Computed values

According to r2SCAN meta-GGA, UNiC2 in P4/nmm has an E_form of -0.20 eV atom⁻¹.

At the r2SCAN meta-GGA level, the (113) face of Zn3Ag in #115 shows a surface energy per unit area of 0.93 J/m2.

At the r2SCAN meta-GGA level, LuB4 in #127 shows an rms Fermi velocity of 7.01 10⁵ m/s, an a-axis plasma energy ħω_p of 2.99 eV, an intraband plasma frequency for b-axis polarisation of 2.99 eV and an unscreened plasma frequency along c of 4.27 eV.

According to Meep, on r2SCAN with the gap of HSE06, Ba4NaGe2ON5 in #2 has a WGP ER (λ = 193 nm) of 41.6 dB and a wire-grid transmittance T at λ = 193 nm of 29 %.

At the r2SCAN+rVV10 level, SnZn2Sb2I2 in #115 shows a shear elastic modulus of 14 GPa and a Young's modulus of 36 GPa.

At the r2SCAN+DMFT at 600 K with a fixed double counting level, IrOsBaB2 in #119 (double counting: fixed, kelvin: 600, wavelength: 248) shows an E_g from paramagnetic DMFT optics of 0.0 eV and a 248 nm optical reflectivity within DMFT of 31 %.

At the r2SCAN, from the optical spectrum level, ThNd7B48 in #139 shows a free-carrier plasma energy of 5.29 eV.

According to perturbation theory (r2SCAN), In2S3 in #70 (temperature: 300, bands: hse06, carriers: electrons, doping: 19) has an optical dielectric constant (AMSET input) of 7.2.

According to r2SCAN+rVV10, ordered Ga2Te1.75Se1.25 in #6 has an average volume per atom of 30.6 Å^3/atom.

At the r2SCAN with the gap of HSE06, with independent particles level, Ag3Ge5P6 in #217 shows a 365 nm k value of the film of 2.39 and a 365 nm refractive index (RI) of the film of 4.31.

In the lab, InCuS2 (I-42d) shows a density of 4.75 g/cm³ (chalcopyrite). At the r2SCAN meta-GGA level, chalcopyrite InCuS2 shows a ρ of 4.75 g/cm^3, an energy above the lowest-energy combination of other phases of -42 meV per atom and a cohesive energy of 3.69 eV atom⁻¹.

At the r2SCAN meta-GGA level, the (001) face of Ga5KTe8 in #3 (remark: may be polar) shows a surface energy per unit area of 0.27 J/m2.

According to r2SCAN+U, NpLa2O4S in #166 has a ρ of 7.31 g/cm^3 and an energy above the lowest-energy combination of other phases of 27 meV per atom.

At the r2SCAN meta-GGA level, PdMgF6 in #148 shows an ε_elec from r2SCAN of 2.80.

At the r2SCAN meta-GGA level, NbTi3N4 in #139 shows a ρ of 6.18 g/cm^3, an energy above the lowest-energy combination of other phases of 55 meV per atom, a cohesive energy of 6.68 eV atom⁻¹ and a Fermi-level density of states of 0.44 per eV per atom.

At the HSE06 hybrid DFT level, MnZnO2 in #122 shows a wavenumber of the most intense infrared band (HSE06) of 387 cm-1, a HSE06 I_IR of the most intense line of 1360 km/mol per formula unit, a volume-normalized sum of all IR mode intensities calculated with HSE06 of 40.07 km/mol per Å³, a HSE06 intensity of the strongest IR band as a share of the total IR intensity of 68 % and an ω_max(Γ) in HSE06 without LO-TO splitting of 534 cm-1.

According to r2SCAN+U+rVV10, VF2 in #164 (temperature: 300) has a r2SCAN+U BTE 4ph share of heat-carrying phonon scattering at T = 300 K of 11.1 % and a phonon mean free path at 50% cumulative lattice thermal conductivity at 300 K (BTE, r2SCAN+U) of 23.8 nm.

At the r2SCAN meta-GGA level, SnInCo4Mn2 in #166 shows a shear elastic modulus of 83 GPa and a Young's modulus of 209 GPa.

According to HSE06 hybrid DFT, Na2MgNbS2F3 in P-6m2 has a calculated energy band gap of 0.61 eV.

At the r2SCAN+rVV10 level, the (001) face of Si3As4O12 in #1 shows a surface energy per unit area of 0.40 J/m2.

At the r2SCAN meta-GGA level, ZnCu5Si in #123 shows an rms Fermi velocity of 10.18 10⁵ m/s, an a-axis plasma energy ħω_p of 7.84 eV, an intraband plasma frequency for b-axis polarisation of 7.84 eV and an unscreened plasma frequency along c of 6.62 eV.

At the r2SCAN+rVV10 level, Mo2V2O11 in #166 shows a lowest Γ-point optical vibrational wavenumber of -460 cm-1 and a highest optical phonon frequency for q → 0 including the nonanalytic term of 1035 cm-1.

According to r2SCAN meta-GGA, NbScSe2 in #194 has an average volume per atom of 18.8 Å^3/atom.

At the DFT (PBEsol) level, Cd3Au4Ta3 in #123 shows a ρ of 15.40 g/cm^3, an energy above the lowest-energy combination of other phases of 36 meV per atom and a Fermi-level density of states of 0.44 per eV per atom.

At the r2SCAN meta-GGA level, the (211) face of AlRu4Si3 in #229 shows a surface energy per unit area of 2.37 J/m2.

According to HSE06 hybrid DFT, Y2Si2O7 in P21/m has a calculated direct band gap of 7.18 eV.

At the r2SCAN+rVV10 level, Sc3SiB5 in #155 shows a total magnetic moment per atom of 0.00 Bohr magnetons per atom.

At the r2SCAN+rVV10 level, Sn3HfPb4O12 in #146 shows a bulk modulus B of 48 GPa.

According to HSE06 with spin-orbit coupling where it matters, Sr3GeO in #62 (carriers: both) has an electron effective mass of 0.26 m0.

At the strained cells' stresses (r2SCAN) level, Pb2P2Se6 in R-3 (temperature: 600, bands: hse06, carriers: holes, doping: 19) shows a longitudinal modulus used as AMSET input of 24 GPa.

According to r2SCAN+rVV10, the (021) face of ordered CdSb0.5As1.5 in #5 (remark: may be polar) has a surface energy per unit area of 0.62 J/m2.

At the HSE06 hybrid DFT level, NbSbO5 in #14 shows a calculated energy band gap of 4.36 eV.